Calculated properties

Crystal	Case	Method	Remark	Result
bare Cu(111) surface	reaction hexyne → C6H9* + H* (by C-H scission; hexyne = 3-hexyne), A = 0.88 nm² per cell	r²SCAN+rVV10	-	d_TS(C–H) of the bond cleaved in the reaction 1.68 Å; lower bound on the magnitude of the imaginary vibrational frequency at the transition state 1075 cm⁻¹; zero-point correction to the activation energy measured from the separated reactants -0.21 eV
bare W(110)	reaction C4H10N* → C4H9N + H* at a full inhibitor layer of butylamine (bound by BuNH2 → C4H10N* + ½ H2; 6.1 per nm²), 1.48 nm² cell	r²SCAN+rVV10	-	d_TS(C–H) of the bond cleaved in the reaction 1.58 Å; N-W interatomic distance at the TS geometry (shorter of two bonds broken in the reaction) 2.13 Å; longer of the two scissile N–W bond lengths in the TS geometry 2.19 Å; lower bound on the magnitude of the imaginary vibrational frequency at the transition state 1124 cm⁻¹; ΔZPE‡ -0.18 eV
bare Mo(110) surface	reaction SiMe3(OMe) → C4H11OSi* + H* (by C-H scission; SiMe3(OMe) = methoxytrimethylsilane), A = 1.12 nm² per cell	r²SCAN+rVV10	-	d_TS(C–H) of the bond cleaved in the reaction 1.45 Å; lower bound on the magnitude of the imaginary vibrational frequency at the transition state 1123 cm⁻¹; zero-point correction to the activation energy measured from the separated reactants -0.17 eV
bare Ru(0001) surface	reaction SiMe2(nBu)(NMe2) → C8H20NSi* + H* (by C-H scission; SiMe2(nBu)(NMe2) = butyl(dimethylamino)dimethylsilane), A = 1.01 nm² per cell	r²SCAN+rVV10	crowded by its periodic images	d_TS(C–H) of the bond cleaved in the reaction 1.45 Å; lower bound on the magnitude of the imaginary vibrational frequency at the transition state 876 cm⁻¹; zero-point correction to the activation energy measured from the separated reactants -0.18 eV